{"compound": "Nb₆Zn₇", "space_group": "R3̄m", "system": "(0001) plane strained biaxially by -1.5%", "method": "DFT (LDA)", "calculated energy band gap [eV]": 0.00}